Computed values

Calculations on trigonal Al6As5Sb in P3m1 (biaxial ε∥ = -0.5%, (0001) plane) with PBE yield a directionally averaged hole effective mass (harmonic mean) of 0.272 m_e, a strain energy per atom of 0.564 meV/atom and a mean in-plane stress σ∥ (positive = tensile) of -0.713 GPa.

Calculations on orthorhombic titanium manganese niobium oxide (TiMn2NbO8) in Cmmm with r2SCAN (remark: not the ground state) yield a net magnetic moment μ of 0.58 Bohr magnetons per atom.

Calculations on 19H-CSi (biaxial ε∥ = +1%, (10-10) plane) with r2SCAN yield a strain energy per atom of 3.593 meV/atom and a mean in-plane stress σ∥ (positive = tensile) of 5.582 GPa.

Calculations on ScGaN2 in R-3m (-1% biaxial strain in the (0001) plane) with RPBE yield a calculated minimum vertical band gap of 2.799 eV.

With rSCAN, we obtain for monoclinic CGeSi2 in Cm (+2% biaxial strain in (010), no Poisson relaxation) (remark: doubtful: the k-mesh, or the interpolation on it, may be too coarse) a DOS near EF (about ±0.2 eV) of 0.111 states/eV per atom.

Experiment gives GaP0.5As0.5 (alloy, F-43m) a smallest direct gap of 2.04 eV (polycrystal, 1e+17 carriers per cm³, 300 K, electroreflectance). Calculations on orthorhombic AsGa2P in Pmn21 (+2% biaxial strain in (001), no Poisson relaxation) with HSE06@PBE yield a calculated minimum vertical band gap of 1.513 eV.

Calculations on rhombohedral lutetium scandium oxide (LuScO3) in R3m (+3% [0001] uniaxial strain, lateral dimensions fixed) with rev-vdW-DF2 yield a strain energy per atom of 8.406 meV/atom and a uniaxial normal stress (compression negative) of 6.487 GPa.

Calculations on orthorhombic chromium niobium sulfide (CrNbS4) in Cmmm (biaxial ε∥ = -2.25%, (001) plane) with PBEsol yield a net magnetic moment μ of 0.41 Bohr magnetons per atom.

With PBE, we obtain for orthorhombic hafnium titanium silicide (HfTiSi2) in Cmmm an atomic volume of 16.2 Å³ per atom.

With PBEsol, we obtain for Si2GeO6 in C222 (+2% biaxial strain in the (100) plane) a strain energy per atom of 5.926 meV/atom and a mean in-plane stress σ∥ (positive = tensile) of 3.318 GPa.

Calculations on monoclinic copper chromium oxide (Cu2CrO4) in C2/c with PBEsol (remark: doubtful: it relaxed to a cell whose proportions differ from the given one's by over 8%) yield a net magnetic moment μ of 0.01 Bohr magnetons per atom.

With PET-OMat-S+D3(BJ) (machine-learned potential), we obtain for monoclinic zirconium titanium oxide (ZrTiO4) in Cm (+3% biaxial strain in (001), no Poisson relaxation) (remark: doubtful) a strain energy per atom of 26.38 meV/atom and a mean in-plane stress σ∥ (positive = tensile) of 9.491 GPa.

With LDA, we obtain for cubic CuZn intermetallic in Pm-3m (constrained to the AuZn lattice) a DOS near EF (about ±0.2 eV) of 0.280 states/eV per atom and a mean carrier speed at the Fermi energy of 13.21 10⁵ m/s.

Calculations on trigonal C2SiTi in P3m1 (uniaxial strain ε = +0.5% along [0001]) with PBEsol yield a strain energy per atom of 0.095 meV/atom and a uniaxial normal stress (compression negative) of 0.592 GPa.

With PBEsol, we obtain for rhombohedral hafnium zirconium nitride (HfZr3N4) in R-3m (uniaxial strain ε = -0.75% along [0001]) an average Poisson strain of 0.224 %.

Calculations on orthorhombic LiIrAu intermetallic in Imma (uniaxial strain ε = -2.4% along [100]) with PBEsol yield an atomic volume of 17.0 Å³ per atom.

Calculations on trigonal lutetium gold aluminum selenide (Lu2AuAlSe5) in P3m1 (external pressure of 2 GPa) with rev-vdW-DF2 yield a lattice parameter a of 3.922 angstrom, a lattice parameter c of 15.41 angstrom, a ρ_calc of 7.836 g/cm3, a mean nearest-neighbour (NN) spacing of 2.670 angstrom, a shortest Se–neighbor distance in the first coordination shell of 2.593 angstrom and a longest Se–neighbour distance in the first coordination sphere of 2.955 angstrom.

With HSE06, we obtain for monoclinic Al2Ga4P5Sb in Pm (constrained to the Ga4Al2As5Sb lattice) a calculated minimum vertical band gap of 0.984 eV.

Calculations on monoclinic CGe in Pm (uniaxial strain ε = -1% along [100]) with PBE yield a longest Ge–neighbour distance in the first coordination sphere of 2.241 angstrom.

With r2SCAN, we obtain for Nb5Ge3 in I4/mcm (+2% biaxial strain in the (001) plane, other dimensions held) a DOS near EF (about ±0.4 eV) of 0.419 states/eV per atom, a strain energy per atom of 18.07 meV/atom and a mean in-plane stress σ∥ (positive = tensile) of 8.433 GPa.

With PBEsol, we obtain for rhombohedral lead hafnium titanium oxide (Pb2HfTiO6) in R3m an electron effective mass m* of 1.15 m_e.

Calculations on sphalerite-type CdTe (biaxial ε∥ = -1%, (110) plane) with Stillinger-Weber (force field) yield a strain energy per atom of 1.198 meV/atom and a mean in-plane stress σ∥ (positive = tensile) of -0.559 GPa.

Calculations on orthorhombic hafnium tantalum carbide (HfTa4C5) in Immm (uniaxial strain ε = +0.5% along [001]) with LAK yield a calculated Eg of 0.00 eV.

Calculations on SnAl2HfO6 in R3 with PBEsol yield a directionally averaged hole effective mass (harmonic mean) of 1.246 m_e.